First-principles data

Crystal	Space group	System	experiment	Functional	Result
tetragonal FeNi2	No. 139	-	-	rev-vdW-DF2	formation energy per atom 0.0 eV/atom
VTiNbO6	Cm	-	-	DFT-PBE	formation energy per atom -2.6 eV/atom
hexagonal ScIrAs	No. 189	-	-	PET-MAD-S 1.6 (machine-learned potential)	GH 65.17 GPa; polycrystalline Young's modulus (Hill) 171.5 GPa; elastic modulus C11 253.4 GPa; elastic modulus C12 105.4 GPa; elastic modulus C13 109.3 GPa; elastic modulus C33 241.3 GPa
cubic Ga4SbP3	No. 215	-	-	PET-OMAD-S (machine-learned potential)	estimated Vickers hardness (empirical correlation) 6.139 GPa; aggregate compressional wave velocity VP 5.153 km/s; aggregate shear-wave velocity VS 2.955 km/s; Debye temperature from elastic constants 348.8 K
orthorhombic Fe2Pt3Ni3	No. 65	at a pressure of 5 GPa	-	DFT-PBE	magnetic moment per atom 1.2 μB/atom
Ti4PdPt3Ge4	P-43m	-	-	PET-MAD-S 1.6 (machine-learned potential)	incompressibility 144 GPa
monoclinic TaNbO5	No. 6	(001) biaxial strain, ε = +2%	-	HSE06@PBE	calculated direct band gap 3.912 eV
cubic TaZn2	No. 227	-	-	DFT-PBE	near-Fermi-level density of states (DOS, window half-width ≈ 0.2 eV) 0.378 states/eV per atom
orthorhombic Ni2AlAs	No. 26	(010) biaxial strain, ε = -3%	-	DFT-PBE	near-Fermi-level density of states (DOS, window half-width ≈ 0.2 eV) 0.387 states/eV per atom; total energy per atom referenced to zero strain 14.38 meV per atom; average in-plane stress (σxx + σyy)/2 (tensile > 0) -5.737 GPa
Ga4TeSe3	P3m1	-1% biaxial strain in the (0001) plane	-	PBE+D3(BJ)	volume 26 Å³ per atom
trigonal Y2O2Se	No. 164	-1% uniaxial strain parallel to [0001]	-	LAK	calculated direct band gap 3.215 eV
Ta2O5	I4/mmm	-	Ta2O5 (phase not stated): density = 8.2 g/cm³ (given as specific gravity)	DFT-PBE	unit-cell parameter a 5.283 angstrom; lattice constant c 9.623 angstrom; volumetric mass density 5.464 g/cm3; mean distance to the closest neighbouring atom 1.919 angstrom; shortest distance between tantalum and a neighbouring atom 1.897 angstrom
rhombohedral Rb2TlCr3F12	No. 166	-	-	DFT-r2SCAN	magnetic moment per atom 0.5 μB/atom
monoclinic Hf2ZrWC4	No. 12	(100) biaxial strain, ε = -1%	-	DFT-PBE	volume 12 Å³ per atom
orthorhombic LaMnO3	-	-	-	DFT-PBEsol	magnetic moment per atom 0.8 μB/atom
MoO3	-	two-dimensional (2D) nanosheet, in-plane εxx = εyy = +0.5%	-	DFT-PBEsol	EA 6.8 eV